K2TlCl3 [Immm] | GGA-PBEsol | E_form: -1.66 eV/atom
chalcopyrite ZnSiP2 [I-42d] | GGA-PBEsol | E_form: -0.32 eV/atom [experiment: formation enthalpy = -123.9 kJ/mol]
PbLaS2F [P4/nmm] | optPBE-vdW | E_form: -2.00 eV/atom
TaWRe2P4 [Fmm2] | HSE06 | E_form: -0.48 eV/atom